{"compound": "FeRhNi2", "space_group": "Pmm2", "system": "in the FeCoNi2 lattice", "method": "LDA", "mean density of states in a window of roughly ±0.2 eV centred on E_F [states/eV per atom]": 1.137, "degree of spin polarisation around E_F [%]": -7.53, "maximum atom-resolved spin moment [μ_B]": 2.640}